Ni4AgCuSn2 [R-3m] by PBEsol → lattice constant a 4.233 Å, lattice constant c 20.84 Å
ordered Si0.5Ge0.5 [Cm] by PBE → lattice constant a 13.17 Å, lattice constant b 3.970 Å, lattice constant c 9.716 Å
YSc2InN4 [P4mm], Hf at the Sc position (HfSc) (site 1 of 2), substitution level 1/8 by PBEsol → lattice constant a 3.271 Å, lattice constant c 9.272 Å, mean distance from the doped site to its 6 nearest neighbours 2.245 Å, change in volume per atom -0.057 %
2H-MoSSe [P6_3mc], P at the S position (PS), biaxial ε∥ = +1.5% on (0001), doping level 1/8 by PBE+D3(BJ) → lattice constant a 3.260 Å, lattice constant c 12.10 Å, mean distance from the doped site to its 3 nearest neighbours 2.411 Å, change in volume per atom -1.626 %
ordered Ge1.5Si1.5N4 [Pm] by PBE → lattice constant a 7.895 Å, lattice constant b 3.026 Å, lattice constant c 7.923 Å
zinc-blende beryllium telluride by PBEsol → lattice constant a 5.607 Å, density 5.147 g/cm³, mean distance to the nearest neighbour 2.428 Å, mean distance from Te to its 4 nearest neighbours 2.428 Å; vs lab value: a = 5.626 Å (sphalerite, 298 K), density = 5.09 g/cm³ (zincblende, calculated (X-ray) density)
CsKH2F4 [I422], Ba at the K position (BaK), substitution level 1/4 by PBEsol → lattice constant a 5.984 Å, lattice constant c 7.706 Å, mean distance from the doped site to its 8 nearest neighbours 2.697 Å, change in volume per atom 7.131 %
LiAlS2 [R3m] by PBEsol → lattice constant a 3.761 Å, lattice constant c 19.25 Å